{"compound": "As₂Cs₃KNa₂", "space_group": "C2/m", "method": "r²SCAN", "volume [A^3/atom]": 43.2}
{"compound": "(112̄0)-oriented Ge₄Pd₂Pt surface", "space_group": "R3̄m", "system": "3.9 Å thick layer", "method": "GGA-PBEsol", "DOS within ~0.2 eV of E_F [states/eV per atom]": 0.620}
{"compound": "(110)-oriented MnNb₂Pd surface", "space_group": "P4/mmm", "system": "6.1 Å thick layer", "method": "BLYP", "work function Φ [eV]": 3.58}
{"compound": "(110)-oriented AlAs₃In₂ surface", "space_group": "C222₁", "system": "16.9 Å thick layer", "method": "HISS", "calculated E_gap [eV]": 1.56}
{"compound": "Z-phase CrNTa", "method": "HSE", "volume [A^3/atom]": 10.9}
{"compound": "(112̄0)-oriented CdMgTe₄Zn₂ surface", "space_group": "R3m", "system": "4.4 Å thick layer", "method": "r2SCAN+D3(BJ)-ATM", "remark": "doubtful: it includes the strain energy of another functional's geometry", "specific surface energy [J m-2]": 0.33}
{"compound": "1T-tantalum disulfide", "system": "Cr substitutional on Ta (Cr_Ta), 1 in every 9 substituted", "method": "r2SCAN+rVV10", "substitution energy E_sub [eV]": 0.66}
{"compound": "ZrS₂ (zirconium disulfide)", "system": "N substitutional on S (N_S) in a sheet, 1 in every 24 substituted", "method": "LDA", "remark": "doubtful", "work function Φ [eV]": 6.96}